Simulation summary

A neutral In monovacancy in Cu3Au-type InMg₃ (supercell size: 32 atoms, chemical potential limit: In-rich) was studied in PBEsol, where its energy of formation equals 1.5 eV. A sheet of Ga2TeSe in P3m1 (1 layer) was studied in PBEsol+D3(BJ) (remark: doubtful), where its IP equals 5.3 eV. Within LAK, rock salt tin(II) telluride in #225 is found to have a calculated band gap Eg of 0.0 eV. Experiment gives it a band gap of 0.3 eV (NaCl type). Within r2SCAN, the (110) surface plane of Fe₂BaS₃ in #63 (film thickness 20.3 Å) (remark: doubtful) is found to have a D(E) averaged from about 0.2 eV below to about 0.2 eV above EF of 0.413 states/eV per atom.